compound; symmetry; method; remark; result
NiIn4Ag; P4/mmm; r2SCAN meta-GGA; -; density of electronic states g(E) within roughly 0.2 eV on either side of the Fermi level 0.407 states/eV per atom
MnAu5; Amm2; HSE06 hybrid DFT; not the ground state; "density of electronic states g(E) within roughly 0.2 eV on either side of the Fermi level 0.269 states/eV per atom; degree of spin polarisation around E_F -6.34 %; highest spin moment of any atom 4.519 μB"